RPBE//r2SCAN+rVV10 predicts that the reaction Zr(HCOO)* + F* + HCOOH(g) → Zr(HCOO)2* + HF(g) at a top Zr atom (originally bonded to 6 F; already out on the surface, 6.4 Å from its lattice site) on fluorinated m-ZrO2(-111) with 18.0 F/nm² (with surface reconstruction, 1.33 nm² surface cell) (remark: not checked against measurements; includes a rearrangement of the surface; the surface has many rebuilt forms, and lower ones may exist; the surface is metastable, as it has a lower form) has a reaction energy of the ligand's uptake of 0.23 eV.
DD-PBE0 on HSE06 geometries predicts that a defect pair of S on the O site and a Na interstitial defect in low quartz (silicon dioxide) (charge 0, spin 1/2, about C1 symmetry, nucleus: S with 2 Si at 2.06 to 2.24 Å and 1 Na at 2.69 Å, part of the defect, 2.24 Å from the atom with the most spin) has a quadrupole coupling eQVzz/h of ³³S of -19.6 MHz and a net spin on the atom (in its Voronoi cell) of 0.025 electrons.
rev-vdW-DF2 on r2SCAN+rVV10 geometries predicts that one triplet O2 molecule in TiSi2O6 with an amorphous structure (at one cell's bottleneck, in a ring of 3 Ti, 3 Si and 6 O atoms, centred 2.09 Å from the nearest atom of the undisturbed glass, closest contact O to O 2.54 Å) (remark: not checked against measurements; a learned potential made the glass; the search can miss sites where the gas takes an electron or reacts) has a barrier to permeation (highest point of the easiest path through the glass, relative to the free gas) of 0.94 eV and a barrier to diffusion (highest point of the easiest path through the glass, relative to the lowest site) of 1.21 eV.
G₀W₀@r2SCAN + r2SCAN relaxation energies gives an Au interstitial defect in trigonal yttrium oxyfluoride (remark: a lower state may be missing; the guest may have taken a host atom's site; spin-orbit coupling matters here, and is left out; less sure for a partly filled d or f shell; the host's gap may be too narrow; not converged with the cell's size; not checked against measurements) a transition level above valence band (+1/-1) of 4.61 eV.
r2SCAN gives an O atom (bonded to 3 Ga; to 4 Ga without the defect; 1.76 Å from the defect) at interstitial H (charge -1; as a hydroxyl; nearest metals Ga at 2.3 Å, Ga at 2.3 Å, Ga at 2.4 Å, Ga at 2.5 Å and Ga at 2.9 Å) in glassy Ga2O3 (remark: such values missed their lab check; a learned potential made the glass; metals trap two of the electrons; includes a lasting rearrangement of the glass) a quadrupole coupling C_Q of ¹⁷O of 4.58 MHz and a field-gradient asymmetry η of 0.89.
HISS predicts that substitutional tin (Sn_Ga) near the interface in an amorphous Al2O3-on-InGa3Zn2O8 stack, both layers amorphous (z = 4.3 Å into a-InGa3Zn2O8 (z = 0 at interface 1), bonding neighbors: 4 O) (remark: one site in one model; shallow levels aren't counted; includes a wider rearrangement of the stack) has a stable charge across the gap of amorphous InGa3Zn2O8 of 1 e.
TASK on r2SCAN geometries gives InAlP2 (P-4m2) with Cd on 3.12% of the In sites (3.4×10²⁰ cm⁻³) (ordered alloy, periodic array of neutral dopants, at the undoped r2SCAN lattice, no spin-orbit coupling) (remark: the same calculation in HSE06 missed its lab check) an optical effective mass along c (undoped host with as many holes in rigid bands) of 0.680 m_e and an optical effective mass perpendicular to c (undoped host with as many holes in rigid bands) of 0.540 m_e.
PBEsol on r2SCAN geometries gives Sb on the Si site in nickel monosilicide (#62) (remark: not checked against measurements) a solution energy (against bulk Sb and bulk Si) of 1.70 eV.
r2SCAN on HSE06 geometries predicts that a defect pair of Y on the Ge site and a vacancy on the O sublattice in alpha-quartz germania (charge 0, spin 1/2, about C1 symmetry, nucleus: Y with 6 O at 2.07 to 3.01 Å, part of the defect, 3.47 Å from the atom with the most spin) (remark: this charge is never the stable one) has a net spin on the atom (in its Voronoi cell) of 0.003 electrons.
ωB97M-V/SMD//B3LYP-D4 predicts that the third intermediate in the aqueous cleavage of the Hf-O bond of Hf(OH)2F-OHf(OH)3 (a cluster model of HfO2) by H2O2 (keeping its O-O bond) (3 further explicit waters, etchant at 1 mol/L, a path on which the metal first binds the new group; at this point: with the bond whole and a new group other than water on the metal) has a Hf-O Wiberg bond order (bond to the leaving group) of 0.46 and an intrinsic atomic orbital charge on the leaving O of -0.82 e.
r2SCAN on HSE06 geometries gives a defect pair of Nb on the Hf site and an O self-interstitial in monoclinic hafnia (#14) (charge -2, spin 1/2, about C1 symmetry, nucleus: Nb with 8 O at 2.03 to 2.37 Å, part of the defect and with the most spin) (remark: not checked against measurements) a quadrupole coupling eQVzz/h of ⁹³Nb of 76.7 MHz.
r2SCAN ΔSCF on r2SCAN+rVV10 geometries predicts that an N atom (bonded to H, C and Si) of intact adsorbed SiH2(NHtBu)2 on pristine (001) facet of C54-type TiSi2 (0.64 nm⁻² coverage) (remark: not checked against measurements; the thin slab distorts; the surface is metastable, as it has a lower form; at best metastable, as a reacted form is lower) has a core-level N 1s binding-energy shift (relative to N bonded to H, C and Si in gaseous SiH2(NHtBu)2, after adding the adsorbate-free surface's work function) of -1.18 eV, an initial-state part of the N 1s shift (relative to N bonded to H, C and Si in gaseous SiH2(NHtBu)2, after adding the adsorbate-free surface's work function) of 0.88 eV and a final-state (screening) part of the N 1s shift (relative to N bonded to H, C and Si in gaseous SiH2(NHtBu)2, after adding the adsorbate-free surface's work function) of -2.06 eV.
PBEsol predicts that the band of the skeletal bend at N bonded to two C and Si (mixed with the skeletal bend at Si bonded to two C, N and O; one mode per cell) at the reacting site before the step O-H* + O-SiMe2(NMe2)* → (O)2SiMe2* + HNMe2 (earlier: SiMe2(NMe2)2 binds at O-H and loses NMe2 as HNMe2) on OH-terminated amorphous InGaZnO4 (6.9 OH nm⁻²) (1.2 nm² supercell) (remark: not checked against measurements; one small patch, and a learned potential made the glass) has an infrared intensity (per cell, field normal to the surface) of 7.4 km/mol.
HSE06 on r2SCAN geometries gives an O atom (bonded to 3 In and 1 Zn; 3.85 Å from the defect) at interstitial H (charge -1; as a hydroxyl; nearest metals In at 2.6 Å, In at 2.7 Å, In at 2.7 Å, In at 3.0 Å and In at 3.1 Å) in amorphous In-Zn oxide (In:Zn = 5:1) (remark: such values missed their lab check; a learned potential made the glass; it may ionize in a larger cell; metals trap two of the electrons, and in HSE06 such forms are almost never as stable as charge +1; includes a lasting rearrangement of the glass) a quadrupole coupling C_Q of ¹⁷O of -3.32 MHz.
r2SCAN gives Cd on the Ti site in rhombohedral BTO (#160) a Bader charge of the Cd atom (defect charge 0) of 1.32 e and a Bader charge of the Cd atom (defect charge -2) of 1.32 e.
r2SCAN+rVV10//rev-vdW-DF2 gives solid Sc(C9H15O2)3 (C9H15O2 has SMILES CCCCC(C(C)=O)=C(C)[O-]) (molecular crystal, space group P-1, 2 formula units per primitive cell, hypothetical packing copied from the Co analogue) (remark: the same calculation in rev-vdW-DF2 missed its lab check on differences between like compounds) a static sublimation energy (no vibrations) of 200.8 kJ/mol and a sublimation enthalpy at 298 K (estimated as the static energy minus 2RT) of 195.8 kJ/mol.